HfCo₅ (space group #216), rhodium substituting for cobalt (Rh_Co) (16-fold site), 1 in 20 / r2SCAN / density of states N(E) averaged over approximately E_F ± 0.4 eV: 1.009 states/eV per atom / electron spin polarization in an energy window around E_F: -63.78 % / total spin magnetic moment of the cell: 29.47 μ_B / maximum spin magnetic moment on a single atom: 1.881 μ_B
In₅Ga₃Te₂Se₆ (space group #156), neutral gallium on the indium site (Ga_In) (site 5 of 5), 48-atom cell / DD-r²SCANH / theoretical width of the largest electronic gap close to E_F: 0.976 eV / theoretical energy separation between the highest filled and lowest empty states: 0.976 eV